Formula; Space group; Method; Inverse range of the dielectric screening [Å⁻¹]
MgCdHfS₄; #74; a fit to the RPA's screening (on r2SCAN's bands); 1.26
BeGa₂O₄; #227; a fit to the RPA's screening (on r2SCAN's bands); 1.52